formula	symmetry	case	method	remark	result
iridium (Ir)	Fm-3m	exchange of a solute Rh atom with a neighboring Ir vacancy, 2.72 Å jump with fractional vector 0, 0.5, 0.5	r2SCAN	not checked against measurements	migration barrier 2.19 eV
Al5Mo	R-3c	Mo_Al-V_Al pair	PBEsol	the same calculation in r2SCAN missed its lab check on diffusion in compounds	effective defect formation energy in the stoichiometric compound at 300 °C 3.08 eV